Task: estimate the r2SCAN+rVV10 result for gold (111) surface, bare before adsorption, with 10.3 × 10¹⁴ F atoms/cm² adsorbed (0.87 nm² slab cell) (remark: a rebuilt layer, which a real surface needn't reach; from a provisional projection).
Answer: ICOHP_avg before modification (unbroken backbonds to Au neighbors, lifted surface Au coordinated to 2 added F) -0.74 eV and mean ICOHP of the surviving back bonds to gold after modification, for a lifted surface gold atom bonded to 2 of the added fluorine atoms -0.43 eV